Simulation summary

dissociation of adsorbed CH<sub>3</sub>CH<sub>2</sub>CH<sub>2</sub>CH<sub>2</sub> into adsorbed CH<sub>3</sub>CH<sub>2</sub>CH<sub>2</sub>CH and H on the Co/Si-terminated CoSi(100) surface
functional: r2SCAN+rVV10//rev-vdW-DF2
remark: not checked against measurements; the slab's lower magnetic state isn't used
reaction energy at infinite separation of the adsorbed species: 0.42 eV

a-HfO<sub>2</sub> (6.7 OH/nm²), reaction O-H* + MoO2Cl2 → O-MoO2Cl* + HCl at a full inhibitor layer of ethanol (bound by EtOH + OH* → C2H5O* + H2O; 5.9 per nm²), simulation cell cross-section 1.19 nm²
functional: rev-vdW-DF2//r2SCAN+rVV10
remark: not checked against measurements; a surface atom is drawn up, over an unknown barrier; one patch of a glass that a learned potential made; the separated products may be too high
ΔE<sub>rxn</sub> (separated reactants → separated products): 0.79 eV